1. H–Si(100)(2×1) with one Si–H bond per dimer atom, band of the Ir-Si stretch of Si bonded to Ir and three Si (mixed with the motion of the slab's own bonds; one mode per cell) at the reacting site after the step Si-H* + Ir(acac)3 → Si-Ir(acac)2* + Hacac, slab model with a cell area of 1.2 nm²: r²SCAN+rVV10 (remark: the product may have lower forms; less sure, as it couples to atoms that were held) harmonic normal-mode frequency 416 cm-1, ν̃_harm with H replaced by ²H 408 cm-1
2. neutral aqueous hydrolysis of Zn(OH)(H<sub>2</sub>O)<sub>2</sub>–SeH (a cluster mimicking ZnSe) at the Zn–Se bond, extra explicit H2O: 3, medium: pure water, reaction: hydrolysis: ωB97M-V/SMD//B3LYP-D4 (remark: this method missed its lab check; the change with temperature is unreliable; the metal has fewer neighbors than in many solids, so may react far more easily than its film; the metal may hold too few waters; ωB97M-V's barriers on metals are below measured ones) ΔG‡(80 °C, largest rise from reactants or any earlier minimum) 52.9 kJ mol⁻¹, log10 k (Eyring, per bond, k in s⁻¹, 80 °C, pure water) 5.0, ΔG‡(160 °C, largest rise from reactants or any earlier minimum) 68.1 kJ mol⁻¹, log10 k (Eyring, per bond, k in s⁻¹, 160 °C, pure water) 4.7
3. gas-phase dissociative ionization e⁻ + SbCl3(NHMe2) → SbCl2(NHMe2)⁺ + Cl + 2 e⁻: ωB97M-V//ωB97X-D3(BJ) (remark: not checked against measurements) 0 K thermochemical limit for the reaction 9.59 eV
4. gaseous GeCpMe3, name: (cyclopentadienyl)trimethylgermane: G0W0@ωB97X-D3(BJ)//ωB97X-D3(BJ) vertical ionization energy from occupied level 7 (counted from the HOMO, degenerate levels as one) 13.7 eV, vertical ionization energy from occupied level 8 (counted from the HOMO, degenerate levels as one) 13.9 eV, vertical ionization energy from occupied level 9 (counted from the HOMO, degenerate levels as one) 14.3 eV, vertical ionization energy from occupied level 10 (counted from the HOMO, degenerate levels as one) 16.0 eV, vertical ionization energy from occupied level 11 (counted from the HOMO, degenerate levels as one) 17.0 eV, vertical ionization energy from occupied level 12 (counted from the HOMO, degenerate levels as one) 17.5 eV
5. reaction (Cp)* → cyclo[CCHCHCHCH]* + H* on Ir(111) precovered with 3.9 N per nm², periodic surface cell of 1.03 square nanometres: harmonic transition-state theory on r²SCAN+rVV10//rev-vdW-DF2 (remark: the same calculation in rev-vdW-DF2 missed its lab check on clean surfaces' barriers) lg(k<sub>fwd</sub>/s⁻¹) at 200 °C 2.5, lg(k<sub>fwd</sub>/s⁻¹) at 300 °C 4.6, lg(k<sub>fwd</sub>/s⁻¹) at 400 °C 6.0, log10 k<sub>b</sub> (s⁻¹ per site, unit coverages) at 300 °C 7.9
6. gas-phase reaction CuI → Cu + I: CCSD(T)//PBE0-D3(BJ) (remark: not checked against measurements; the program warned about an electronic state) enthalpy of reaction at 298 K 273.4 kJ mol⁻¹
7. zircon-type ZrSiO<sub>4</sub>, v<sub>Si</sub>–v<sub>O</sub> complex, charge -1, spin 1/2, about C1 symmetry, nucleus: Si with 4 O at 1.62 to 1.63 Å, 5.49 Å from the atom with the most spin: DD-PBE0 on HSE06 geometries (remark: this charge is never the stable one) spin-up minus spin-down electron count in the atom's Voronoi cell 0.000 electrons
8. m-zirconium oxide, point defect Ir<sub>Zr</sub>, total magnetization (μB): 1 for q = 0, 0 for q = -1: r2SCAN meta-GGA (remark: such barriers missed their lab check, and real ones can be far lower) classical barrier to electron trapping by the defect in charge state 0, from configuration-coordinate curves 0.64 eV, electron capture barrier from Marcus theory (initial charge state 0) 0.63 eV
9. elementary step Co(CH<sub>2</sub>CHCH<sub>2</sub>)(CO)<sub>3</sub>* ⟶ Co(CO)<sub>3</sub>* + CH<sub>2</sub>CHCH<sub>2</sub>* on CoSi<sub>2</sub>(111) (Si termination) precovered with 5.4 CH<sub>3</sub>/nm², periodic surface cell of 1.49 square nanometres: rev-vdW-DF2 (remark: this method missed its lab check on clean surfaces' barriers; the barrier may be far too high, as the path may not begin at the reactant's lowest pose; the surface itself rearranges; a lower path may have been missed) apparent activation energy relative to the gas-phase reactant 0.41 eV
10. ferroelectric orthorhombic hafnium dioxide, La<sub>Hf</sub>–C<sub>O</sub> complex, charge 0, spin 1/2, on the O site with 4 Hf at a mean 2.18 Å, about C1 symmetry, nucleus: O with 1 C at 1.41 Å and 3 Hf at 2.27 to 2.32 Å, 1.41 Å from the atom with the most spin: HSE06 hybrid DFT (remark: the electron may be partly the host's own) ¹⁷O A<sub>iso</sub> -15.0 MHz, ¹⁷O anisotropic HFCC A<sub>aniso</sub> (A∥ = A<sub>iso</sub> + 2A_aniso) -22.4 MHz, ¹⁷O NQCC -7.35 MHz, asymmetry parameter of the electric-field-gradient (EFG) tensor 0.41, spin-up minus spin-down electron count in the atom's Voronoi cell 0.130 electrons, net s-electron spin within the atom's projector augmented-wave sphere 0.002 electrons
11. C (Fd-3m), interstitial N at the 90° Shockley partial, Burgers vector 1/6⟨112⟩, line along ⟨110⟩, glide plane (111), core structure: glide set, with the double-period reconstruction, one defect per 10.1 Å of line: HSE06 on r²SCAN geometries (remark: the same calculation in r2SCAN missed its lab check in Si; the core shifts or is rebuilt, so it depends on the defects' spacing) segregation energy to the dislocation with E<sub>F</sub> at VBM + 0.01 eV, sign chosen so that positive means attraction 7.57 eV, segregation energy to the dislocation with E<sub>F</sub> at VBM + 4.81 eV, sign chosen so that positive means attraction 6.29 eV
12. quartz (silicon dioxide) (P3<sub>2</sub>21), Zr<sub>Si</sub>–B<sub>Si</sub> complex, charge 0, spin 1/2, about C1 symmetry, nucleus: B with 4 O at 1.40 to 1.49 Å, part of the defect, 1.48 Å from the atom with the most spin: HSE06 hybrid DFT e²qQ/h for ¹¹B 1.04 MHz, asymmetry parameter of the electric-field-gradient (EFG) tensor 0.59, spin-up minus spin-down electron count in the atom's Voronoi cell -0.015 electrons, net s-electron spin within the atom's projector augmented-wave sphere -0.005 electrons, p contribution to the site's PAW-sphere spin magnetisation -0.011 electrons